Simulation summary

Task: estimate the r2SCAN+rVV10 result for a hexagonal PbI2(0001) [4H polytype]/orthorhombic InS(010) stack.
Answer: work of separation 0.205 J/m², shortest distance across 3.77 Å and interface dipole -0.256 eV

Task: estimate the r2SCAN+rVV10 result for a cubic BaF2(110)/tetragonal ZnF2(110) stack.
Answer: work of separation 0.514 J/m², shortest distance across 1.98 Å and interface dipole -2.02 eV

Q: What does r2SCAN+rVV10 give for Fm-3m LaTe(100) on Fm-3m NaF(100) (remark: this method failed a lab check: work of separation)?
A: The work of separation is 0.483 J/m².

Q: What does r2SCAN+rVV10 give for a zinc-blende BN(111)A/rhombohedral B(10-11) stack, lattice match 4?
A: The work of separation is 4.46 J/m², the shortest distance across is 1.41 Å and the interface dipole is 2.26 eV.